DFT results

Ti3WSi8 [Cm] | r2SCAN | ΔEf: -0.38 eV/atom
tetragonal Hf2TiCN2 [I4mm, no. 107] | MACE-MPA-0 (machine-learned potential) (remark: without LO-TO splitting) | ω_max(Γ): 553 1/cm